Simulation summary

1. P-4m2 Si₃Ge with 1.04% of the Si atoms replaced by P (3.8×10²⁰ cm⁻³), ordered alloy, periodic array of neutral dopants, site next to 4 Si, undoped r2SCAN lattice, site symmetry -42m, no SOC: LAK on r2SCAN geometries (remark: not checked against measurements; another form is close in energy, and other methods may prefer it) ΔEV on doping (host-core aligned) -0.025 eV, retained spectral weight at the valence band maximum (VBM) 99 %, atom-projected weight of P at the valence band edge EV 0.5 %, host-core-aligned shift of the conduction band minimum (CBM) with doping -0.024 eV, unfolded spectral weight of the conduction band minimum 99 %, P character of the CBM 0.7 %
2. Br-doped InGaZnO₄ (R3m, 1.56% of O sites, 7.7×10²⁰ cm⁻³), separate Ga and Zn layers, neutral dopants (periodic supercell), site neighbored by 1 Ga and 3 Zn, pristine r2SCAN lattice, spin-orbit coupling excluded: LAK on r2SCAN geometries (remark: not checked against measurements) ΔEV on doping (host-core aligned) -0.084 eV, retained spectral weight at the valence band maximum (VBM) 88 %, atom-projected weight of Br at the valence band edge EV 1.0 %, host-core-aligned shift of the conduction band minimum (CBM) with doping 0.005 eV, unfolded spectral weight of the conduction band minimum 98 %, Br character of the CBM 0.5 %
3. Mn-doped GaN (P63mc, 2.78% of Ga sites substituted, 1.2×10²¹ cm⁻³), non-SOC calculation, ordered array of charge-neutral dopants, undoped r2SCAN cell parameters, dopant point group 3m: LAK on r2SCAN geometries (remark: not checked against measurements) ΔEV on doping (host-core aligned) -0.079 eV, retained spectral weight at the valence band maximum (VBM) 81 %, atom-projected weight of Mn at the valence band edge EV 1.5 %, energy of the minority-spin valence band edge relative to the majority-spin edge 0.048 eV, host-core-aligned shift of the conduction band minimum (CBM) with doping 0.052 eV, unfolded spectral weight of the conduction band minimum 99 %
4. cubic ZnS (F-43m) with In on 6.25% of the Zn sites (1.6×10²¹ cm⁻³), periodic array of neutral dopants, at the undoped r2SCAN lattice, no spin-orbit coupling: LAK on r2SCAN geometries (remark: not checked against measurements) ΔEV on doping (host-core aligned) 0.012 eV, retained spectral weight at the valence band maximum (VBM) 96 %, atom-projected weight of In at the valence band edge EV 0.7 %, energy of the minority-spin valence band edge relative to the majority-spin edge 0.030 eV
5. Si₃Ge (P-4m2) doped with lead to 7.5×10²⁰ cm⁻³ (2.08% of the silicon sites), ordered alloy, neutral dopant supercell, mm2 site bonded to 2 Si and 2 Ge, cell not relaxed after doping (undoped r2SCAN lattice), no spin-orbit: HSE06 on r2SCAN geometries (remark: not checked against measurements; another form is close in energy, and other methods may prefer it) ΔEV on doping (host-core aligned) 0.053 eV, retained spectral weight at the valence band maximum (VBM) 96 %, atom-projected weight of Pb at the valence band edge EV 3.8 %, host-core-aligned shift of the conduction band minimum (CBM) with doping 0.004 eV, unfolded spectral weight of the conduction band minimum 98 %, Pb character of the CBM 1.2 %
6. 2H-phase MoSe₂ (P63/mmc) with 4.17% Ru-for-Mo substitution (dopant concentration 6.7×10²⁰ cm⁻³), bulk vdW solid, neutral dopant array, undoped-host lattice parameters from r2SCAN+rVV10, site point group mm2, SOC off: r2SCAN on r2SCAN+rVV10 geometries (remark: not checked against measurements; another form is close in energy, and other methods may prefer it) ΔEV on doping (host-core aligned) -0.080 eV, retained spectral weight at the valence band maximum (VBM) 85 %, atom-projected weight of Ru at the valence band edge EV 5.6 %, host-core-aligned shift of the conduction band minimum (CBM) with doping -0.012 eV, unfolded spectral weight of the conduction band minimum 67 %, Ru character of the CBM 3.1 %
7. wurtzite CdS (P63mc) with Br on 2.78% of the S sites (5.5×10²⁰ cm⁻³), periodic array of neutral dopants, at the undoped r2SCAN+rVV10 lattice, no spin-orbit coupling: TASK on r2SCAN geometries (remark: not checked against measurements) ΔEV on doping (host-core aligned) -0.022 eV, retained spectral weight at the valence band maximum (VBM) 95 %, atom-projected weight of Br at the valence band edge EV 0.3 %, host-core-aligned shift of the conduction band minimum (CBM) with doping -0.076 eV, unfolded spectral weight of the conduction band minimum 99 %, Br character of the CBM 0.7 %
8. Zn2SnO4 (P4122) with Ce on 6.25% of the Zn sites (1.5×10²¹ cm⁻³), periodic array of neutral dopants, site beside 4 O, at the undoped r2SCAN lattice, site symmetry 2, no spin-orbit coupling: TASK on r2SCAN geometries (remark: not checked against measurements) ΔEV on doping (host-core aligned) -0.073 eV, retained spectral weight at the valence band maximum (VBM) 94 %, atom-projected weight of Ce at the valence band edge EV 0.2 %, energy of the minority-spin valence band edge relative to the majority-spin edge 0.000 eV, host-core-aligned shift of the conduction band minimum (CBM) with doping 0.037 eV, unfolded spectral weight of the conduction band minimum 91 %